First-principles data

Within HSE, an Al-on-N antisite (AlN) in AlN (aluminum nitride) (charge +1, spin 3/2, about C3v symmetry, nucleus: Al with 4 N at 1.85 to 1.95 Å and 1 Al at 2.61 Å, 4.58 Å from the atom with the most spin, mean of 3 alike) (remark: the sign means little, as η is near 1) is found to have an aluminum-27 nuclear quadrupole coupling eQV_zz/h of -7.22 MHz and a nuclear quadrupole coupling asymmetry η of 0.95.
Within PBEsol on HSE06 geometries, a missing O atom (VO) in α-Al2O3 (charge -1, spin 1/2, about C1 symmetry, nucleus: Al with 5 O at 1.89 to 2.04 Å, with the most spin) (remark: this charge is never the stable one) is found to have an aluminum-27 nuclear quadrupole coupling eQV_zz/h of -7.84 MHz and an atomic spin population (Voronoi partitioning) of 0.221 electrons.